C19H14Cl2O3 in No. 4 | r2SCAN+rVV10 | electron effective mass for density of states calculations 7.3 mₑ | effective density of states in the conduction band at 300 K 4.9e+20 cm⁻³ | ΔE to next CB 0.00 eV | mdh* 16 mₑ | VB effective density of states at 300 K 1.7e+21 cm⁻³ | splitting of the top two valence bands 0.00 eV